With transition-state theory on PBEsol, we obtain for a single Hf adatom at a B step (with a triangular microfacet) of Ru(0001) (remark: the same calculation in r2SCAN+rVV10 missed its lab check on barriers; the search for paths was incomplete; a saddle lies slightly off the traced path) a k$_{terrace}$ per path for hopping (T = 25 °C) of 830000 s⁻¹, a k$_{terrace}$ per path for hopping (T = 100 °C) of 1.6e+07 s⁻¹, a k$_{terrace}$ per path for hopping (T = 250 °C) of 4.4e+08 s⁻¹ and a k$_{terrace}$ per path for hopping (T = 400 °C) of 2.8e+09 s⁻¹.
Calculations on gaseous BeI (name: beryllium monoiodide) with binary-encounter-Bethe (BEB) theory on G0W0 levels//ωB97X-D3(BJ) (remark: not checked against measurements) yield an electron kinetic energy at the ionisation cross-section peak (E$_{peak}$) of 50 eV.
Calculations on an O atom (bonded to 3 Ga; 2.40 Å from the defect) at an O vacancy holding two H (charge 0; as two H on metals; the missing O was bonded to 3 Ga; nearest metals Ga at 1.6 Å, Ga at 2.0 Å, Ga at 2.1 Å, Ga at 3.0 Å and Ga at 3.6 Å) in Ga$_{2}$O$_{3}$ in the amorphous phase with LAK on r²SCAN geometries (remark: such values missed their lab check; a learned potential made the glass) yield an electric quadrupole coupling constant C_Q of the O-17 nucleus of 4.92 MHz.
With DFT (r2SCAN), we obtain for a $\mathrm{Ta_{Al}}$ center in α-Al$_{2}$O$_{3}$ (net spin 1 μB at charge +1 and 2 μB at charge 0) (remark: such values missed their lab check) an emission bandwidth at 0 K for electron capture by a center of charge +1 of 0.72 eV and an emission bandwidth at 0 K for hole capture by a center of charge 0 of 0.69 eV.
With optB86b-vdW on r²SCAN geometries, we obtain for Cu dissolved in Pd$_{2}$Si in P$\bar{6}$2m, no. 189 (rich limits set by the pure elements or spontaneous vacancies, ignoring other compounds) (remark: not checked against measurements; this route is in doubt) an activation energy for interstitial diffusion at equilibrium under Pd-rich conditions, referenced to the most stable site of 2.61 eV and an activation energy for interstitial diffusion at equilibrium under Si-rich conditions, referenced to the most stable site of 2.40 eV.
With DFT (PBEsol), we obtain for an isolated [0001] wire in vacuum, 1.34 nm in diameter, of Co in P6$_{3}$/mmc, no. 194 (54 atoms per repeat) (remark: a lower magnetic state may have been missed) a highest atom-resolved magnetic moment of 1.82 μ_B, an algebraically smallest magnetic moment on any atom (largest moment defined as positive) of 1.53 μ_B and a Σμ_i over all atoms in the 54-atom cell of 90.42 μ_B.
With rev-vdW-DF2, we obtain for Me-amd adsorbed on Al/Cu-terminated θ-CuAl2(101) (Me-amd: N,N'-dimethylacetamidinate) a nearest surface Al distance from adsorbate N of 1.92 angstrom, a longest intra-adsorbate C-N bond length of 1.47 angstrom and an internal C-C bond length of the adsorbate of 1.51 angstrom.
Calculations on a random distribution of As on the Mo sublattice of Mo in Im$\bar{3}$m, no. 229 (3.0 per 100 lattice sites) with DFT (PBEsol) yield a Fermi-level DOS per atom of 0.58 states/(eV atom).
Calculations on the reaction O-In(NMe2)2* + H2O → O-In(NMe2)(OH)* + HNMe2 (co-reactant's ligand exchange; following O-H* + In(NMe2)3 → O-In(NMe2)2* + HNMe2; the grafted In is bonded to two O of the surface) on hydroxylated In$_{2}$O$_{3}$ (bixbyite) (111), 3.4 bridging OH/nm^2 (1.78 nm² cell) with HSE06-D3(BJ)//r²SCAN+rVV10 (remark: r2SCAN+rVV10 missed its lab check on barriers; a higher saddle may lie on the way; the barrier may be largely the molecule's release from another site) yield an activation energy from the adsorbed state of 0.78 eV, a transition-state energy relative to the separated reactants of -0.44 eV, a ΔE‡_rev (adsorbed products) of 0.36 eV and an energetic span δE, max(E$_{j}$ − E$_{i}$) with state j after state i, desorption included of 1.20 eV.
Calculations on the reaction O-SiHCl2* + O3 → O-SiCl2(OOOH)* (oxidant's insertion; following O-H* + SiHCl3 → O-SiHCl2* + HCl; the grafted Si is bonded to one O of the surface) on α-cristobalite SiO$_{2}$(101) with single silanols (one OH per surface Si) at 4.9 per nm² (1.63 nm² cell) with rev-vdW-DF2//r²SCAN+rVV10 (remark: not checked against measurements) yield an energy of adsorption before reaction, with negative values for bound states of -0.22 eV, a reaction energy ΔE, separated reactants → product of -3.19 eV and an energy of reaction from isolated reactants to product, at the best site identified of -3.46 eV.
Calculations on a Ga atom (neighbours O at 1.84, 1.86 and 2.16 Å; nearest metal Zn at 2.99 Å; 2.95 Å from the defect) with the most spin in its sphere at an O vacancy with one H 3.6 Å away (charge 0; as H on metal; the missing O was bonded to 1 In, 2 Ga and 1 Zn; the metals nearest to the vacant site are Ga at 1.8 Å, Zn at 2.7 Å, Ga at 3.0 Å, Ga at 3.4 Å and Ga at 3.7 Å) in InGaZnO$_{4}$ in a low-density amorphous state at 4.75 g/cm³ with HSE06 on r²SCAN geometries (remark: not checked against measurements; a learned potential made the glass; this method's Ga and In couplings were 30 to 70% too small in two measured radicals; the isotropic part lacks core polarization; this form is never the stable one in HSE06) yield an isotropic average Tr(A)/3 of the ⁶⁹Ga hyperfine tensor of 4413 MHz, a principal ⁶⁹Ga hyperfine coupling constant of smallest magnitude of 4337 MHz, a principal value of A(⁶⁹Ga) with the second-largest magnitude of 4338 MHz and a largest-magnitude ⁶⁹Ga A-tensor principal component of 4563 MHz.
With LC-ωPBE-D3(BJ)/SMD//B3LYP-D4, we obtain for the aqueous cleavage of the Si-Si bond of Si(OH)3-SiH(SiH3)2 (a cluster model of silicon) by water (3 further explicit waters, in pure water, associative path) (remark: this method missed its lab check; in ωB97M-V/SMD it lies below a neighboring minimum, so is no barrier from that side) a G$_{rel}$ of the 1st TS (forming Si–O bond, 25 °C, zero at separated reactants) of 56.4 kJ/mol and a G$_{rel}$ of the 3rd TS (H transfer, T = 25 °C, zero at separated reactants) of 56.4 kJ/mol.